Simulation summary

| Compound | Symmetry | Case | Method | Remark | Result |
|---|---|---|---|---|---|
| Ba₂HfO₆Zr | No. 225 | with the lattice vectors of Ba₂ZrTiO₆ | GGA-PBE | without LO-TO splitting | highest optical phonon frequency at Γ 861 cm^-1 |
| N₂TaZr | No. 187 | - | GGA-PBEsol | - | volume per atom 11.0 A^3/atom |